First-principles data

Al4Ag3LiO8 [C2] by PBEsol => Ag-site bond length averaged over the 2 nearest neighbours 2.230 Å
Ag2InGaO4 [P2/m] by PBEsol => Ag-site bond length averaged over the 2 nearest neighbours 2.068 Å